Calculated properties

r2SCAN+U with independent particles and r2SCAN+U's gap, at long wavelengths predicts that CuBa<sub>2</sub>O<sub>3</sub> in #12 has a long-wave birefringence by independent particles of 2.303 and a long-wave refractive index by independent particles of 3.13.
r2SCAN+U gives tristrontium tungstate (Sr<sub>3</sub>WO<sub>6</sub>) in #62 a bulk modulus of 102 GPa.